{"formula": "the reaction SiH2Cl* → SiH2* + Cl* on Si-terminated PtSi(011) (axes b < a < c)", "xc": "rev-vdW-DF2", "remark": "this method missed its lab check; no saddle, as the path falls straight to the products", "energy barrier of the proposed pathway from the adsorbed reactant [eV]": 0.29}